formula; case; theory; remark; maximum E_recoil over all O atoms of the slab [eV]; maximum E_recoil over all Hf atoms of the slab [eV]
pristine (1̄11) facet of m-HfO₂; one impact of a neutral 25 eV F atom, incidence along the normal, b = 1.69 Å to O at the top and b = 0.10 Å to Hf at depth 0.9 Å below the top, aimed 0.1 Å from the highest Hf atom, slab at 0 K; r²SCAN molecular dynamics; "the pseudopotentials make the closest collision's repulsion too high; the total energy wasn't well conserved; one trajectory, not a mean"; 0.91; 8.09